DFT results

SrZnGa [No. 44], neutral strontium-site vacancy (VSr) (16-fold site), 24-atom cell; rev-vdW-DF2; density of states within about 0.4 eV of the Fermi level 0.444 states/eV per atom
MoCoNi2 [No. 139], neutral cobalt-on-nickel antisite (CoNi), 36-atom cell; DFT-PBEsol; density of states within about 0.4 eV of the Fermi level 1.128 states/eV per atom
SrAg9Zn3 [P-1]; DFT-PBEsol; density of states within about 0.4 eV of the Fermi level 0.339 states/eV per atom
La2Cu3PtGe4 [No. 115]; HSE12s; density of states within about 0.4 eV of the Fermi level 0.341 states/eV per atom
Ti2Rh [No. 139], substitutional indium on the rhodium site (InRh), 11.1% In; mBEEF; density of states within about 0.4 eV of the Fermi level 0.607 states/eV per atom
Ge2Si5C5Sn2 [No. 160], substitutional indium on the germanium site (InGe) (site 2 of 2), 1 in 6; rev-vdW-DF2; density of states within about 0.4 eV of the Fermi level 0.159 states/eV per atom
BiInNi2O6 [No. 146], substitutional magnesium on the bismuth site (MgBi), 1 in 4; SCAN+rVV10; density of states within about 0.4 eV of the Fermi level 0.213 states/eV per atom; spin polarisation near the Fermi level 54.02 %; net spin moment of the cell 7.002 μB; largest spin moment on one atom 1.434 μB
V2Pt3 [No. 139], neutral interstitial boron (B_i), 25-atom cell; DFT-r2SCAN; density of states within about 0.4 eV of the Fermi level 0.741 states/eV per atom
TaIrSi [No. 62], substitutional silver on the tantalum site (AgTa), 25% Ag; DFT-PBEsol; density of states within about 0.4 eV of the Fermi level 0.528 states/eV per atom
Mg2Zn3Al [No. 166], neutral magnesium-site vacancy (VMg), 24-atom cell; mTASK; density of states within about 0.4 eV of the Fermi level 0.264 states/eV per atom
Ca2AgIn5 [No. 139], neutral interstitial hydrogen (H_i), 32-atom cell; DFT-PBEsol; density of states within about 0.4 eV of the Fermi level 0.440 states/eV per atom
Mg8LaZn4 [No. 139]; OFR2 (remark: doubtful); density of states within about 0.4 eV of the Fermi level 0.348 states/eV per atom
Sc3SnO [No. 12], substitutional bismuth on the tin site (BiSn), 1 in 6; DFT (LDA); density of states within about 0.4 eV of the Fermi level 0.869 states/eV per atom
MoVS4, neutral S vacancy (next to 1 Mo and 2 V) in a sheet, 36-atom cell; DFT-r2SCAN; density of states within about 0.4 eV of the Fermi level 0.391 states/eV per atom
Ba2Pt4NiGe3 [No. 115], neutral platinum-site vacancy (VPt) (site 2 of 3), 30-atom cell; DFT-HSE06; density of states within about 0.4 eV of the Fermi level 0.513 states/eV per atom
W2Ru5Co [No. 38], substitutional molybdenum on the tungsten site (MoW) (site 1 of 2), 1 in 8; DFT-PBEsol; density of states within about 0.4 eV of the Fermi level 0.914 states/eV per atom